{"formula": "the reaction MoI4(g) + 6 Si2Cl6(g) → MoSi2(s) + 6 SiCl4(g) + 4 SiCl3I(g)", "xc": "r²SCAN+rVV10//rev-vdW-DF2", "remark": "this method missed its lab check, putting depositions too far uphill", "electronic reaction energy [eV]": -3.48, "reaction free energy with each gas at 1 bar (200 °C) [eV]": -5.13, "reaction free energy with each gas at 1 bar (300 °C) [eV]": -5.43, "reaction free energy with each gas at 1 bar (400 °C) [eV]": -5.71}
{"formula": "gas-phase dissociation Al(allyl)3 → Al(allyl)2 + allyl", "xc": "CCSD(T)//ωB97X-D3(BJ)", "remark": "not checked against measurements", "bond dissociation energy at 0 K [eV]": 2.78}
{"formula": "beta-Ga2O3", "sg": "C2/m", "case": "Ca on Ga's site next to a vacancy of Ga, in its lowest form at each charge", "xc": "DD-r²SCAN", "remark": "the supercell may bias an open shell's anisotropy; not checked against measurements", "lowest principal value of the elastic dipole (positive if it expands the crystal) (charge -1, Fermi level at the valence band top) [eV]": 1.2, "middle principal value of the elastic dipole (positive if it expands the crystal) (charge -1, Fermi level at the valence band top) [eV]": 16.1, "highest principal value of the elastic dipole (positive if it expands the crystal) (charge -1, Fermi level at the valence band top) [eV]": 20.1}
{"formula": "anatase TiO₂(001) hydroxylated to 4.7 terminal OH groups/nm²", "case": "adsorbed product of the step OH* + tBuOH → OtBu* + H2O, adsorbed at a surface density of 0.78 × 10¹⁴ per cm²", "xc": "r²SCAN on r²SCAN+rVV10 geometries", "remark": "the real surface's full reconstruction is left out; the product may have lower forms", "shift of the vacuum level by the adsorbate (relative to the adsorbate-free surface) [eV]": -0.35}
{"formula": "a-In-Zn-O (cation ratio In:Zn = 5:1)", "case": "O atom (bonded to 4 In; 3.52 Å from the defect) at an O vacancy holding one H (charge -1; as H on metal; the missing O was bonded to 3 In; nearest metals In at 1.7 Å, In at 1.9 Å, In at 2.3 Å, Zn at 3.0 Å and In at 3.8 Å)", "xc": "LAK on r²SCAN geometries", "remark": "such values missed their lab check; a learned potential made the glass; it may ionize in a larger cell; metals trap two of the electrons, and in HSE06 such forms are almost never as stable as charge +1", "quadrupole coupling C_Q of ¹⁷O [MHz]": -1.94}
{"formula": "GaAl₃P₄", "sg": "P-43m", "case": "Ar interstitial (Arᵢ), chemically ordered alloy", "xc": "DFT-r2SCAN", "Bader charge of the Ar atom (defect charge +2) [e]": -0.08, "Bader charge of the Ar atom (defect charge 0) [e]": -0.24}
{"formula": "Ni substituting for Al at the Σ3 (112)[1-10] symmetric tilt grain boundary of L1₂ Al₃Sc", "case": "0.61 solutes per nm² of boundary", "xc": "RPBE", "remark": "not checked against measurements", "segregation energy from the same sort of site in bulk Al3Sc (negative if bound) (most stable site) [eV]": -0.12}
{"formula": "SiF₃-OSi(OH)₃ (SiO₂ cluster model) + H2O at TS1 of aqueous Si-O bond cleavage", "case": "4 further explicit waters, in pure water, associative path; at this point: Si-O forms", "xc": "B3LYP-D4/C-PCM", "remark": "the vibrations don't confirm a saddle", "Si-O distance (bond to the leaving group) [Å]": 1.585, "Si-O distance (forming bond) [Å]": 2.379, "angle between the forming bond and the bond to the leaving group [degrees]": 82}
{"formula": "a regular Si-O bond near the interface of SiO2 on the polar faces of 4H-SiC (model 4)", "case": "1.4 Å into the amorphous SiO2 from interface 1, the Si face, (0001), of 4H-SiC against SiO2, total charge 0, reaction: Si-O + H2O → Si-OH + H-O", "xc": "r²SCAN + transition-state theory with a kT/h prefactor", "remark": "one path at one site in one model; not checked against measurements", "log10 of the zero-point-corrected forward rate per second (at 125 °C)": -4.0, "log10 of the zero-point-corrected forward rate per second (at 400 °C)": 3.2, "log10 of the zero-point-corrected reverse rate per second (at 125 °C)": 6.5, "log10 of the zero-point-corrected reverse rate per second (at 400 °C)": 9.3}
{"formula": "an intermediate of the gas-phase oxidative addition PtCl2(CO) + GeH4 → PtH(GeH3)Cl2(CO)", "case": "singlet, with both the old and the new bonds", "xc": "PW6B95-D3(BJ)//ωB97X-D3(BJ)", "remark": "not checked against measurements", "enthalpy at 298 K relative to the separated reactants [kJ/mol]": -90.4}
{"formula": "reaction PtF₆* + Si* → PtF₅* + SiF* on the Pt(111) surface", "xc": "harmonic transition-state theory on RPBE//rev-vdW-DF2", "remark": "the saddle is only one stage's, and another may be higher; DFT didn't follow the whole path", "log10 of the backward rate constant in s⁻¹ (300 °C, per site at unit coverages)": -10.4}
{"formula": "bilayer of GaSe-type GaInS2 (S-In-Ga-S from the bottom) on ZrS2 in AbC BccB stacking", "case": "site order bottom to top, uppercase = anion, coherently strained layers", "xc": "rev-vdW-DF2", "remark": "not checked against measurements", "valence band maximum relative to the vacuum above [eV]": -6.233, "conduction band minimum relative to the vacuum above [eV]": -5.083}